Computed values

An O atom (bonded to 2 In and 2 Zn; 3.32 Å from the defect) at an O vacancy (charge 0; the missing O was bonded to 2 In, 1 Ga and 1 Zn; nearest metals Zn at 1.5 Å, In at 1.9 Å, Ga at 2.1 Å, In at 3.0 Å and Ga at 3.6 Å) in amorphous InGaZnO4 quenched at 3 K/ps was studied in HSE06 on r2SCAN geometries (remark: such values missed their lab check; a learned potential made the glass; includes a lasting rearrangement of the glass), where its quadrupole coupling C_Q of ¹⁷O equals 3.03 MHz. An O atom (bonded to 1 In and 3 Zn; 3.09 Å from the defect) at an O vacancy (charge +2; the missing O was bonded to 1 In and 3 Zn; nearest metals Zn at 1.8 Å, Zn at 2.4 Å, Zn at 2.5 Å, Zn at 2.9 Å and In at 3.2 Å) in amorphous In-Ga-Zn oxide (In:Ga:Zn = 5:1:6) was studied in HSE06 on r2SCAN geometries (remark: such values missed their lab check; a learned potential made the glass), where its quadrupole coupling C_Q of ¹⁷O equals -3.02 MHz. An O atom (bonded to 1 In and 3 Zn; 2.61 Å from the defect) at interstitial H (charge -1; as H on metal; nearest metals Zn at 1.6 Å, In at 2.1 Å, Zn at 2.6 Å, Zn at 3.2 Å and Zn at 3.2 Å) in amorphous In-Zn oxide (In:Zn = 1:5) was studied in HSE06 on r2SCAN geometries (remark: such values missed their lab check; a learned potential made the glass; usually not the lowest form at this charge), where its quadrupole coupling C_Q of ¹⁷O equals -1.76 MHz. Within LAK on r2SCAN geometries, an O atom (bonded to 2 In and 1 Ga; 3.19 Å from the defect) at an O vacancy holding one H (charge +1; as H on metal; the missing O was bonded to 3 In and 1 Ga; nearest metals In at 2.1 Å, In at 2.4 Å, In at 2.5 Å, Ga at 3.2 Å and Ga at 3.4 Å) in amorphous In-Ga mixed oxide with a molar In-to-Ga ratio of 3:1 (remark: such values missed their lab check; a learned potential made the glass; includes a lasting rearrangement of the glass) is found to have a quadrupole coupling C_Q of ¹⁷O of 4.66 MHz. An O atom (neighbours Ga at 1.84 Å (which has 4 O), In at 2.08 Å (6 O), In at 2.10 Å (5 O); 2.47 Å from the defect) at an O vacancy (charge 0; the missing O was bonded to 3 In and 1 Ga; nearest metals Ga at 1.7 Å, In at 2.0 Å, In at 2.5 Å, In at 2.7 Å and In at 3.2 Å) in amorphous In-Ga mixed oxide with a molar In-to-Ga ratio of 1:1 was studied in HSE06 on r2SCAN geometries (remark: such values missed their lab check; a learned potential made the glass; it may ionize in a larger cell), where its quadrupole coupling C_Q of ¹⁷O equals 5.52 MHz and its field-gradient asymmetry η equals 0.21. Within LAK on r2SCAN geometries, an O atom (bonded to 3 Ga; 2.81 Å from the defect) (the higher in coupling of 2 such) at interstitial H (charge -1; as H on metal; nearest metals Ga at 1.6 Å, Ga at 2.2 Å, Ga at 2.5 Å, Ga at 2.6 Å and Ga at 3.2 Å) in amorphous Ga2O3 (remark: such values missed their lab check; a learned potential made the glass; usually not the lowest form at this charge; includes a lasting rearrangement of the glass) is found to have a quadrupole coupling C_Q of ¹⁷O of 5.71 MHz. An O atom (bonded to 2 In, 1 Ga and 1 Zn at 1.92 to 2.26 Å) in amorphous In-Ga-Zn oxide (In:Ga:Zn = 2:2:1) (defect-free, quenched sample 7) was studied in r2SCAN with semicore states (remark: such values missed their lab check; a learned potential made the glass), where its quadrupole coupling C_Q of ¹⁷O equals 1.83 MHz. An O atom (bonded to 2 In and 1 Ga; 2.94 Å from the defect) at interstitial H (charge +1; as a hydroxyl; nearest metals In at 2.5 Å, Ga at 2.5 Å, In at 2.6 Å, Ga at 3.0 Å and Ga at 3.0 Å) in amorphous phase of In-Ga-Zn-O with 1:2:1 cation stoichiometry was studied in LAK on r2SCAN geometries (remark: such values missed their lab check; a learned potential made the glass; includes a lasting rearrangement of the glass), where its quadrupole coupling C_Q of ¹⁷O equals 4.19 MHz. Within LAK on r2SCAN geometries, an O atom (bonded to 1 In, 1 Ga and 1 Zn; 2.77 Å from the defect) at an O vacancy (charge 0; the missing O was bonded to 2 In, 1 Ga and 1 Zn; nearest metals Zn at 1.5 Å, In at 1.9 Å, Ga at 2.5 Å, In at 2.6 Å and Zn at 3.1 Å) in amorphous phase of In-Ga-Zn-O with 2:1:2 cation stoichiometry (remark: such values missed their lab check; a learned potential made the glass) is found to have a quadrupole coupling C_Q of ¹⁷O of 4.65 MHz. Within r2SCAN, an O atom (bonded to 3 In and 1 Ga; 3.06 Å from the defect) at interstitial H (charge -1; as H on metal; nearest metals In at 1.7 Å, In at 2.1 Å, Zn at 2.5 Å, In at 3.2 Å and In at 3.4 Å) in amorphous phase of In-Ga-Zn-O with 2:1:1 cation stoichiometry (remark: such values missed their lab check; a learned potential made the glass; usually not the lowest form at this charge; includes a lasting rearrangement of the glass) is found to have a quadrupole coupling C_Q of ¹⁷O of 3.16 MHz and a field-gradient asymmetry η of 0.30. Within r2SCAN, an O atom (bonded to 2 In and 2 Zn at 1.97 to 2.22 Å) in amorphous phase of In-Ga-Zn-O with 1:1:2 cation stoichiometry (quenched, defect-free, sample ID 3) (remark: such values missed their lab check; a learned potential made the glass) is found to have a quadrupole coupling C_Q of ¹⁷O of 2.06 MHz and a field-gradient asymmetry η of 0.42. Within HSE06 on r2SCAN geometries, an O atom (bonded to 2 Ga and 2 Zn; 2.91 Å from the defect) at an O vacancy holding two H (charge 0; as two H on metals; the missing O was bonded to 3 Ga; nearest metals Ga at 1.6 Å, Ga at 2.2 Å, Ga at 3.1 Å, Zn at 3.2 Å and Ga at 3.3 Å) in amorphous Ga-Zn mixed oxide with a molar Ga-to-Zn ratio of 2:1 (remark: such values missed their lab check; a learned potential made the glass) is found to have a quadrupole coupling C_Q of ¹⁷O of -3.07 MHz. An O atom (bonded to 3 Ga at 1.84 to 1.90 Å) in amorphous Ga-Zn mixed oxide with a molar Ga-to-Zn ratio of 1:1 (quenched, defect-free, sample ID 1) was studied in LAK on r2SCAN geometries (remark: such values missed their lab check; a learned potential made the glass), where its quadrupole coupling C_Q of ¹⁷O equals 5.91 MHz. Within HSE06 on r2SCAN geometries, an O atom (bonded to 3 In and 1 Zn; 3.80 Å from the defect) at interstitial H (charge -1; as H on metal; nearest metals Zn at 1.8 Å, In at 1.9 Å, In at 2.8 Å, Zn at 3.1 Å and Ga at 3.3 Å) in amorphous phase of In-Ga-Zn-O with 3:1:2 cation stoichiometry (remark: such values missed their lab check; a learned potential made the glass; usually not the lowest form at this charge; the sign means little, as η is near 1) is found to have a quadrupole coupling C_Q of ¹⁷O of 1.35 MHz. Within r2SCAN, an O atom (bonded to 3 In and 1 Zn; 3.19 Å from the defect) at interstitial H (charge +1; as a hydroxyl; nearest metals In at 2.4 Å, In at 2.8 Å, Zn at 2.8 Å, In at 2.8 Å and In at 2.9 Å) in amorphous phase of In-Ga-Zn-O with 3:1:1 cation stoichiometry (remark: such values missed their lab check; a learned potential made the glass) is found to have a quadrupole coupling C_Q of ¹⁷O of -2.10 MHz and a field-gradient asymmetry η of 0.20. Within r2SCAN, an O atom (bonded to 4 Zn; 3.80 Å from the defect) at interstitial H (charge +1; as a hydroxyl; nearest metals Ga at 2.5 Å, Zn at 2.6 Å, Zn at 2.6 Å, Zn at 2.7 Å and Zn at 2.7 Å) in amorphous In-Ga-Zn oxide (In:Ga:Zn = 1:3:2) (remark: such values missed their lab check; a learned potential made the glass) is found to have a quadrupole coupling C_Q of ¹⁷O of -1.99 MHz and a field-gradient asymmetry η of 0.53. Within r2SCAN, an O atom (bonded to 2 In and 1 Ga; 1.81 Å from the defect) at interstitial H (charge -1; as a hydroxyl; nearest metals Zn at 2.3 Å, Ga at 2.5 Å, In at 2.5 Å, Zn at 2.7 Å and Ga at 2.8 Å) in amorphous phase of In-Ga-Zn-O with 4:1:1 cation stoichiometry (remark: such values missed their lab check; a learned potential made the glass; it may ionize in a larger cell; metals trap two of the electrons, and in HSE06 such forms are almost never as stable as charge +1; the sign means little, as η is near 1) is found to have a quadrupole coupling C_Q of ¹⁷O of 3.78 MHz and a field-gradient asymmetry η of 0.95. An O atom (neighbours Zn at 1.88 Å (which has 4 O), Zn at 1.97 Å (5 O), Zn at 2.01 Å (4 O), Ga at 2.15 Å (5 O); 3.74 Å from the defect) at interstitial H (charge -1; as H on metal; nearest metals Zn at 1.6 Å, Zn at 1.7 Å, Zn at 2.7 Å, Zn at 3.0 Å and Zn at 3.0 Å) in amorphous phase of In-Ga-Zn-O with 1:3:6 cation stoichiometry was studied in r2SCAN (remark: such values missed their lab check; a learned potential made the glass; usually not the lowest form at this charge), where its quadrupole coupling C_Q of ¹⁷O equals 2.74 MHz and its field-gradient asymmetry η equals 0.73. Within r2SCAN with semicore states, an O atom (bonded to 4 Zn at 1.91 to 2.07 Å) in amorphous In-Zn mixed oxide with a molar In-to-Zn ratio of 1:3 (quenched, defect-free, sample ID 3) (remark: such values missed their lab check; a learned potential made the glass) is found to have a quadrupole coupling C_Q of ¹⁷O of 1.53 MHz. An O atom (bonded to 2 In and 1 Zn at 2.05 to 2.14 Å) in amorphous In-Zn mixed oxide with a molar In-to-Zn ratio of 1:1 (quenched, defect-free, sample ID 1) was studied in r2SCAN (remark: such values missed their lab check; a learned potential made the glass), where its quadrupole coupling C_Q of ¹⁷O equals 5.13 MHz and its field-gradient asymmetry η equals 0.20. Within LAK on r2SCAN geometries, an O atom (bonded to 2 Ga and 1 Zn; 2.77 Å from the defect) at interstitial H (charge -1; as H on metal; nearest metals In at 1.7 Å, Zn at 2.8 Å, In at 3.1 Å, Ga at 3.2 Å and Ga at 3.2 Å) in amorphous In-Ga-Zn oxide (In:Ga:Zn = 3:2:1) (remark: such values missed their lab check; a learned potential made the glass; usually not the lowest form at this charge) is found to have a quadrupole coupling C_Q of ¹⁷O of 3.97 MHz.